{"formula": "Mg2SbN3", "sg": "C2/m", "case": "temperature: 600, bands: hse06, carriers: holes, doping: 19", "xc": "AMSET without the carriers' screening of phonons (r2SCAN's bands fitted to HSE06's, with spin-orbit coupling)", "hole mobility at 600 K (AMSET) [cm2/V·s]": 7, "μh (AMSET, 600 K, second-best axis) [cm2/V·s]": 8, "relative contribution of polar optical phonons to hole scattering in the pure crystal at 600 K [%]": 90, "hole POP scattering rate at 600 K (undoped crystal) [per ps]": 190.6, "μh (p = 10¹⁹ cm⁻³, 600 K, AMSET) [cm2/V·s]": 6, "hole conductivity σp from AMSET (10¹⁹ holes/cm³, 600 K) [S/cm]": 10}
{"formula": "NaInS2", "sg": "R-3m", "xc": "AMSET without the carriers' screening of phonons (r2SCAN's bands fitted to HSE06's, with spin-orbit coupling)", "hole mobility at 600 K (AMSET) [cm2/V·s]": 4, "(S²σ)_max for hole doping (AMSET, T = 600 K) [μW/(cm K²)]": 12.8, "Seebeck coefficient calculated with AMSET at 600 K and a hole concentration of 10¹⁹ cm⁻³ [uV/K]": 552, "figure of merit zT at 600 K and optimal hole doping, using an assumed value of κl": 0.57, "μh (AMSET, 600 K, second-best axis) [cm2/V·s]": 5, "hole POP scattering rate at 600 K (undoped crystal) [per ps]": 418.5}